First-principles data

At the MACE-MPA-0 (machine-learned potential) level, FePtNi$_{2}$ in I$\bar{4}$m2 shows an elastic stiffness coefficient c$_{44}$ of 127.0 GPa and a Poisson's ratio from the Hill-averaged bulk and shear moduli of 0.304. According to r2SCAN+D3(BJ), a free-standing 2D crystal of ordered W$_{0.5}$Mo$_{0.5}$SSe in Pmc2$_{1}$ (1 monolayer) has a ⟨d$_{NN}$⟩ of 2.442 Å, a vertical height h between the lowest and highest atoms of 3.426 Å, a lattice constant a of 3.237 Å and a lattice parameter b of 5.596 Å. According to DFT-LDA, TiIrCoAl in P4mm (remark: doubtful: it includes the strain energy of another functional's geometry) has a ΔH$_{f}$ of -0.77 eV atom⁻¹. According to r²SCAN, Ag2SiSe3 in P21/c has a cell volume per atom of 24.4 Å3/atom. At the GGA-PBEsol level, a thin (0001)-oriented layer of Co$_{2}$Se$_{3}$ (≈10 Å thick, Co → Mn substitution at the outermost Co sites) shows a spin polarisation in the vicinity of the Fermi level of 3.38 %. At the HSE level, GdAg$_{2}$(1 1 0) surface in I4/mmm (thickness t = 13.0 Å) shows a DOS within ~0.2 eV of E$_{F}$ of 0.412 states/eV per atom, a spin polarisation in the vicinity of the Fermi level of 3.91 % and a highest spin magnetic moment among all atomic sites of 7.287 Bohr magnetons. According to PBEsol+D3(BJ), CdAlAsSe(11$\bar{2}$0) surface in R3m (thickness t = 4.1 Å) (remark: doubtful: it includes the strain energy of another functional's geometry) has a γ$_{surf}$ of 0.65 J m-2. At the HSE level, CdInSbS(11$\bar{2}$0) surface in R3m (thickness t = 11.0 Å) shows an EA of 3.79 eV. At the GGA-PBEsol level, a thin (100)-oriented layer of YAuCuSi$_{2}$ (≈10 Å thick, Au → Ag substitution at the outermost Au sites) shows a work function of 4.24 eV. At the PET-OMat-S (machine-learned potential) level, neutral V$_{\mathrm{Cr}}$ in CrRh$_{7}$ in Fm$\bar{3}$m (32-atom host supercell, Rh-rich regime) shows a formation enthalpy of 1.16 eV. At the DFT-LDA level, Y$_{3}$IrCuNiAl$_{3}$ in P$\bar{6}$ (remark: doubtful: it includes the strain energy of another functional's geometry) shows a ΔH$_{f}$ of -0.64 eV atom⁻¹. According to GGA-PBEsol, a neutral Te vacancy in trigonal Te in P3121 (27-atom cell, from the pure elements) (remark: doubtful) has a formation enthalpy of 0.71 eV. Experimentally, Te (P3121) has a vacancy formation energy of 0.8 eV (single crystal, approximate, from quenched-in acceptor concentration attributed to vacancies, quenching). According to GGA-PBEsol, neutral Tl$_{\mathrm{i}}$ in TlSbTeO$_{6}$ in P312 (27 atoms per supercell, pure elements as reference) has a formation enthalpy of 0.85 eV. At the MACE-MPA-0 (machine-learned potential) level, the (100) surface of CaYAgS3 in P21/m (14.6 Å film) shows a γ$_{surf}$ of 0.78 J m-2. According to DFT-LDA, neutral V$_{\mathrm{Ag}}$ (site 7 of 7) in Ag$_{14}$GaGe in Amm2 (32 atoms per supercell, pure elements as reference) (remark: doubtful: it includes the strain energy of another functional's geometry) has a formation enthalpy of 1.37 eV. According to GGA-PBEsol, TiNbCo2Si2 in Cm has a cell volume per atom of 14.5 Å3/atom. According to r²SCAN, neutral V$_{\mathrm{Bi}}$ in Ca$_{4}$Bi$_{2}$Sb in I$\bar{4}$2d (28 atoms per supercell, pure elements as reference) has a formation enthalpy of 0.57 eV. According to HSE, P$_{\mathrm{Se}}$ in a sheet of Ta$_{2}$BSe$_{2}$ (1 out of 14) has a DOS within ~0.4 eV of E$_{F}$ of 0.263 states/eV per atom. According to rev-vdW-DF2, Hf$_{6}$CuZn$_{5}$(0 0 1) surface in Immm (thickness t = 20.7 Å) (remark: doubtful: it includes the strain energy of another functional's geometry) has a γ$_{surf}$ of 1.99 J m-2. According to DFT-LDA, a free-standing 2D crystal of AsSe$_{2}$ in C2/m (5-layer-thick film) has an EA of 4.46 eV. At the GGA-PBEsol level, neutral V$_{\mathrm{Pu}}$ in C15 PuPt$_{2}$ (24 atoms per supercell) shows an average nearest-neighbor outward relaxation at the defect site of -0.030 Å and a greatest distance moved by any host atom of 0.214 Å. According to r²SCAN, Hg2Mg5CdTe8 in Pm has a directionally averaged hole effective mass (harmonic mean) of 0.241 m_e and an excess enthalpy over a mechanical mixture of R3m HgCd$_{3}$Te$_{4}$ and R3m HgMg$_{3}$Te$_{4}$ of 0.728 meV atom⁻¹. According to HSE, F substituting for O (site 5 of 8) in SrUSe2O8 in P-1 (1 in 16) (remark: doubtful) has a calculated widest band gap in the vicinity of the Fermi level of 2.354 eV. At the r²SCAN level, a neutral Zn interstitial in Mg2CdZn5O8 in P3m1 (48-atom cell, from the pure elements) shows a formation enthalpy of 1.36 eV.